DFT results

| Crystal | Symmetry | Theory | Hyperbolic bandwidth [eV] | Absorptive part ε_2 of the interband dielectric function averaged from 800 to 2500 nm |
|---|---|---|---|---|
| Ag6HfSc | Pmm2, No. 25 | r2SCAN | 0.00 | 30 |
| Sc2SbTe | R3m, No. 160 | r2SCAN+rVV10 | 0.23 | 11 |
| Pt4Mg3Si2 | C2/m, No. 12 | r2SCAN | 0.00 | 43 |
| ZnPt2Ta | P4/mmm, No. 123 | r2SCAN | 0.00 | 31 |
| Mo2Nb3Hf | P4/mmm, No. 123 | r2SCAN | 0.00 | 49 |
| AgMg4Sr | Pmma, No. 51 | r2SCAN | 0.00 | 36 |
| In5Mg2 | I4/mmm, No. 139 | r2SCAN | 0.00 | 56 |
| La2Cu4ZnAl3 | P-4m2 | r2SCAN | 0.00 | 39 |
| NbTaAgS4 | P3m1, No. 156 | r2SCAN+rVV10 | 0.41 | 1.4 |
| Cu4RbP2 | R-3m, No. 166 | r2SCAN | 1.07 | 3.6 |
| BaNiZn3 | Cmcm | r2SCAN | 0.00 | 40 |
| AuCu2La8 | C2/m, No. 12 | r2SCAN | 0.00 | 53 |